With r²SCAN, we obtain for S bound to the Al vacancy in cubic intermetallic Ni3Al (Pm-3m) (S next to 12 Ni) (remark: run without spin, though r2SCAN would give the crystal moments) a S vibrational energy ħω (lowest of three modes, frozen host lattice) of 21 meV, a ħω_2 of S in the frozen host (ω1 ≤ ω2 ≤ ω3) of 21 meV and a highest vibrational mode energy ħω of S (host atoms fixed) of 23 meV. With r²SCAN, we obtain for Sn grain-boundary diffusion in the Σ = 11 (113)[1-10] symmetric tilt GB of FCC Ir (remark: this method missed its lab check) a relative energy of substitutional Sn, referenced to the most stable Sn state there of 0.00 eV and an energy of the Sn_Ir–V_Ir pair relative to the most stable Sn state there of 0.55 eV. With r²SCAN, we obtain for a single additional Cd atom in orthorhombic titanium silicide TiSi2 (Fddd) (having taken the site of one Si, which it pushed off) a Bader charge on Cd of -0.15 e, a μ(Cd) of 0 μB, an Ω_rel of 27.9 Å3, a nearest Cd–Si separation of 2.60 Å and a nearest Cd–Ti separation of 2.71 Å. Calculations on the third intermediate in the aqueous cleavage of the Si-O bond of Si(OSiH3)2F-OSiH3 (a cluster model of SiO2) by water (helped by F⁻) (3 further explicit waters, etchant at 1 mol/L, associative path; at this point: adduct) with B3LYP-D4/C-PCM yield an interatomic distance r(Si-O) for the bond to the departing group of 1.652 Å. With B3LYP-D4/C-PCM, we obtain for the second transition state in the aqueous cleavage of the Ge-Ge bond of GeH2(OH)-GeH3 (a cluster model of germanium) by water (helped by H3PO4) (3 further explicit waters, etchant at 1 mol/L, direct path with no adduct; at this point: H transfer) a d(Ge–Ge) for the bond to the leaving group of 4.160 Å and an imaginary frequency magnitude of 154 1/cm. With HSE06 on r2SCAN geometries, we obtain for a Ga atom (bonded to 4 O; 3.53 Å from the defect) at interstitial H (charge -1; as H on metal; nearest metals Zn at 1.7 Å, Ga at 1.7 Å, Ga at 2.6 Å, Ga at 2.6 Å and Ga at 3.3 Å) in amorphous ternary oxide containing gallium and zinc in a mole ratio of 5 to 1 (remark: such values missed their lab check; a learned potential made the glass; usually not the lowest form at this charge) a C_Q(⁷¹Ga) of 15.8 MHz. With r2SCAN on HSE06 geometries, we obtain for a defect pair of a substitutional N impurity at the O site and a Li interstitial defect in zinc oxide ZnO (charge +1, spin 1/2, about Cs symmetry, nucleus: Zn with 3 O at 1.91 to 2.08 Å, 1 N at 1.96 Å and 1 Li at 2.38 Å, 1.96 Å from the atom with the most spin, mean of 2 alike) (remark: the isotropic part lacks core polarization) an isotropic hyperfine coupling constant of ⁶⁷Zn of -23.2 MHz and an axial hyperfine parameter b(⁶⁷Zn) (where A∥ = a + 2b) of -1.94 MHz. Calculations on the reaction O-H* + O-Si(SiCl3)Cl2* → (O)2Si(SiCl3)Cl* + HCl (later ligand exchange; following O-H* + Si2Cl6 → O-Si(SiCl3)Cl2* + HCl; the grafted Si is bonded to one OH of the surface; SiCl3 = trichlorosilyl) on hydroxylated monoclinic HfO2(-111), with 2.3 terminal OH and 2.3 bridging OH per nm² (1.31 nm² cell) with HSE06-D3(BJ)//r2SCAN+rVV10 (remark: not checked against measurements; a surface group had already gained or lost an atom, unlike in the equation; the starting fragment isn't quite the equation's) yield a reaction energy ΔE with the products at infinite separation of 0.79 eV. With PBE0-D3(BJ)/SMD//B3LYP-D4, we obtain for the aqueous cleavage of the Si-C bond of SiH-CH2 at a corner of the cage Si4(CH2)6, whose other corners bear H (a cluster model of SiC) by water (3 further explicit waters, in pure water, associative path) (remark: this method missed its lab check; in ωB97M-V/SMD it lies below a neighboring minimum, so is no barrier from that side) a ΔG_TS1 vs. isolated reactants (Si–O bond making plus 2 H transfers, T = 25 °C) of 178.3 kJ mol⁻¹. With r2SCAN+rVV10, we obtain for the reaction Si-C + HBr → Si-Br + H-C of one molecule with one Si-C bond in hydrogenated amorphous SiC with 42 atomic percent hydrogen (simulated as Si40C44H60) (at one 1.9 Å bond picked for a low transition state, with the attacked Si bonded to 4 C, and the leaving C to 4 Si at angles of 84°, 104° and 136° to the bond, at the transition state) (remark: the glass is a bond-switching model; the highest of 2 saddles) a separation between the Si under attack and the departing C of 2.76 Å, a distance between the attacked Si and the Br of the molecule of 2.98 Å, a distance of the transferred hydrogen atom from the molecule's bromine atom of 2.33 Å and a d(C_leaving–H_transferred) of 1.11 Å. Calculations on a defect pair of a substitutional Li impurity at the Al site and a substitutional Y impurity at the Al site in aluminum nitride AlN (charge -1, spin 1/2, about Cs symmetry, nucleus: N with 2 Al at 1.84 Å, 1 Y at 2.16 Å and 1 Li at 2.18 Å, with the most spin) with r2SCAN on HSE06 geometries yield an e²Qq/h (¹⁴N) of 5.28 MHz and a site spin magnetisation (Voronoi-cell integration) of 0.651 electrons. Calculations on ZnEt2 adsorbed on bare 4H-SiC(11-20) (coverage 0.93 per nm², reacted: split into ZnC2H5 (on C and Si) and C2H5 (on Si), 1 Zn-C bond opened) with RPBE-D3//r2SCAN+rVV10 (remark: the same calculation in r2SCAN+rVV10 missed its lab check; other products may be lower) yield an adsorption energy of the reacted state relative to the gas-phase molecule (negative if exothermic) of -2.94 eV. Calculations on a defect pair of a substitutional Al impurity at the Hf site and a substitutional Ti impurity at the Hf site in ordered Hf0.5Zr0.5O2 (Pc) (polar orthorhombic phase, Hf and Zr in alternate (001) planes, charge 0, spin 1/2, about C1 symmetry, nucleus: O with 1 Al at 1.87 Å, 1 Zr at 2.25 Å and 1 Ti at 2.71 Å, with the most spin) with HSE06 (remark: a lower, rearranged state exists) yield a p contribution to the site's PAW-sphere spin magnetisation of 0.609 electrons. With r²SCAN, we obtain for a Ga atom (bonded to 4 O; to 5 O without the defect; 2.08 Å from the defect) at an O vacancy with one H 3.2 Å away (charge -1; as H on metal; the missing O was bonded to 3 Ga; the metals nearest to the vacant site are Ga at 1.6 Å, In at 1.8 Å, Ga at 2.1 Å, Ga at 3.1 Å and Ga at 3.4 Å) in amorphous ternary oxide containing indium and gallium in a mole ratio of 1 to 5 (remark: such values missed their lab check; a learned potential made the glass; metals trap two of the electrons, and in HSE06 such forms are almost never as stable as charge +1) a C_Q(⁷¹Ga) of -13.8 MHz and an EFG asymmetry parameter η of 0.67. With rev-vdW-DF2, we obtain for H2O adsorbed on Ru(10-15) precovered with 1.2 dmbd per nm² (1.69 nm² cell, dmbd: 2,3-dimethylbutadiene) a shortest O-Ru distance (adsorbate O, surface Ru) of 2.27 Å and a maximum O–H bond distance in the adsorbate of 0.99 Å. Calculations on the elementary step CCHCHC(O)CCHCHC* + * → CCHCHCCCHCHC* + O* on Pt(111) with optB88-vdW//rev-vdW-DF2 (remark: the same calculation in rev-vdW-DF2 missed its lab check) yield an activation barrier relative to the adsorbed reactant of 1.21 eV.